Computed values

a-InZnO (In:Zn = 1:1), O atom (of a hydroxyl; neighbours Zn at 2.04 Å (which has 4 O), Zn at 2.05 Å (4 O), In at 2.24 Å (6 O); H at 0.970 Å; 0.97 Å from the defect) at interstitial H (charge +1; as a hydroxyl; nearest metals Zn at 2.5 Å, Zn at 2.5 Å, In at 2.8 Å, In at 2.9 Å and In at 3.1 Å); HSE06 on r²SCAN geometries (remark: such values missed their lab check; a learned potential made the glass); oxygen-17 quadrupolar coupling C_Q -6.94 MHz; ηQ 0.28
pristine Ir(111), surface Ir atom (bonded to 2 H and 9 Ir; level with the adsorbate-free surface's top heavy atom) beside reacted trisilylamine (split into H3NSi3 (on Ir) and 6 × H (on Ir)), surface coverage 0.98 nm⁻²; RPBE ΔSCF on r²SCAN+rVV10 geometries (remark: its lab check passed, but had no case like this; other products may be lower); Ir 4f7/2 core-electron binding energy (CEBE) from EF on a scale anchored to one measured line 60.36 eV; Ir 4f7/2 core-level shift with respect to the substrate line -0.45 eV
gas-phase dissociative electron attachment e⁻ + CH3C≡CH → CH3CC + H⁻, parent molecule: propyne; PBE0-D3(BJ)//ωB97X-D3(BJ) (remark: not checked against measurements); thermochemical threshold at 0 K 5.05 eV
fragmentation of surface-bound Mo(NH3)Cl5 into surface-bound MoCl5 and NH3 on the (001) face of beta-Mo2N terminated by molybdenum and nitrogen; r²SCAN+rVV10//rev-vdW-DF2 (remark: this method puts whole depositions too far uphill; may include the slab's own magnetism; the program warned about an electronic state); energy change of the surface reaction, each species adsorbed on its own -1.82 eV